DFT results

In₃Ag₈ (C2/m, #12), (110) surface, 3.7 Å thick film by DFT (r2SCAN) -> surface energy 0.88 J/m2
AuRh₂Hf₂ (P4/mbm, #127), (100) surface, 11.0 Å thick film by hybrid DFT (HSE06) (remark: doubtful: it includes the strain energy of another functional's geometry) -> surface energy 1.84 J/m2
YLaSeS (R3m, #160), (112̄0) surface, 16.1 Å thick film by DFT (LDA) (remark: doubtful: it includes the strain energy of another functional's geometry) -> surface energy 1.21 J/m2
BeSrSbH (P3m1, #156), (112̄0) surface, 8.4 Å thick film by DFT (LDA) (remark: doubtful: it includes the strain energy of another functional's geometry) -> surface energy 0.95 J/m2
Sr₂OPo (P4/nmm, #129), (001) surface, 9.5 Å thick film by DFT-PBEsol -> surface energy 0.26 J/m2
Zr2MoGe2 (P4/mbm), (101) surface, 9.9 Å film by DFT (LDA) (remark: doubtful: it includes the strain energy of another functional's geometry) -> surface energy 2.42 J/m2
Y2Au (Pnma), (010) surface, 14.7 Å film by r²SCAN+D3(BJ) -> surface energy 1.38 J/m2
IrBa (R3̄m, #166), (112̄0) surface, 6.5 Å thick film by HSEsol (remark: doubtful: it includes the strain energy of another functional's geometry) -> surface energy 0.75 J/m2
Pd₃Ca₂ (P4/mbm, #127), (100) surface, 10.5 Å thick film by hybrid DFT (HSE06) (remark: doubtful: it includes the strain energy of another functional's geometry) -> surface energy 0.90 J/m2
Al₃Ni₂Pd (P4/mmm, #123), (101) surface, 11.1 Å thick film by DFT (r2SCAN) -> surface energy 2.14 J/m2
SnCuPd₄ (C2/m, #12), (010) surface, 8.6 Å thick film by r²SCAN+SOC (remark: doubtful: it includes the strain energy of another functional's geometry) -> surface energy 1.53 J/m2
In₂RbCsO₂ (Cm, #8), (010) surface, 3.6 Å thick film by hybrid DFT (HSE06) (remark: doubtful: the cells may differ in a second way, such as a distortion that only some of them made, so their differences needn't come from the stated change) -> surface energy 0.16 J/m2